[rev-vdW-DF2] antiparallel-stacked PtSe2 bilayer (interlayer sliding, AbC AcB → AbC BaC), ε_xx = ε_yy = -4%, atomic planes listed from the bottom, A/B/C for anions and a/b/c for cations (remark: not checked against measurements): a (constrained to the lattice constant of an identically strained monolayer) = 3.564 Å, change in the electrostatic potential jump, upper minus lower vacuum = -146.9 mV, half the magnitude of the change in 2D out-of-plane polarization on switching = 0.651 pC/m, 2D stiffness coefficient C11 of a single layer = 76.1 N/m, 2D stiffness coefficient C12 of a single layer = 26.0 N/m
[PBEsol (partly with r2SCAN force constants) + T-matrix and Boltzmann transport] diamond cubic Si (space group Fd-3m), Tl on Si's site, charge -1, no free-carrier scattering (remark: the same calculation in r2SCAN missed its lab check on dopants that give free carriers): defect concentration for a 10% reduction in lattice thermal conductivity at room temperature = 1.3e+18 cm^-3, defect concentration for a 50% reduction in lattice thermal conductivity at room temperature = 5e+19 cm^-3
[r2SCAN] Si dangling bond (backed by three O) with B in place of the Si near the interface of SiO2 on Si(001), 3.1 Å into the a-SiO2 from interface 1 (remark: one site in one model; not checked against measurements): passivation reaction energy (negative if exothermic) exchanging atoms with α-rhombohedral B and Si (Fermi level at mid-gap of Si) = -1.13 eV
[RPBE//r2SCAN+rVV10] copper (111) surface, bare before adsorption, with 9.1 × 10¹⁴ F atoms/cm² adsorbed, removal of one surface atom as CuF2(g), cell area 0.66 nm² (remark: not checked against measurements; an upper bound): energy of removal at the most favourable site found, using surface ligands where any are needed = 1.82 eV
[r2SCAN+rVV10] clean C54-TiSi2(001) surface, H2O adsorbed on a full inhibitor layer of (dimethylamino)trimethylsilane (bound by SiMe3(NMe2) → SiC3H9* + C2H6N*; 1.3 per nm²), supercell area of 1.57 nm² (remark: this method missed its lab check on layers' densities and losses; the slab has a lower form): molecular adsorption energy (negative if bound) = -0.69 eV
[scalar-relativistic r2SCAN] Ga + Cs system (two neutral atoms in free space), most stable electronic state found: energy of the highest occupied orbital at an internuclear distance of 2.2 Å = -2.86 eV, energy of the highest occupied orbital at an internuclear distance of 2.4 Å = -2.72 eV, energy of the highest occupied orbital at an internuclear distance of 2.6 Å = -2.59 eV, energy of the highest occupied orbital at an internuclear distance of 2.8 Å = -2.47 eV
[harmonic transition-state theory on rev-vdW-DF2] the reaction Ti(NH2)I3* → TiI3* + NH2* on N/Ti-terminated TiN(100) (remark: this method missed its lab check on barriers): log10 of the forward rate constant in s⁻¹ at 200 °C = -4.0, log10 of the forward rate constant in s⁻¹ at 300 °C = -0.9, log10 of the forward rate constant in s⁻¹ at 400 °C = 1.2, lg(k_rev/s⁻¹) at 300 °C, site-normalised, unit coverages = 10.9
[r2SCAN+rVV10] non-crystalline sp² BN, one Ar atom, most stable site in a single supercell, center 2.79 Å from the nearest unperturbed host atom, shortest guest–host distance d(Ar–N) = 2.97 Å, static (remark: the glass is a bond-switching model): Bader effective charge of argon = -0.02 e, maximum atomic displacement of the glass = 0.18 Å, strain energy of the glass network = 0.06 eV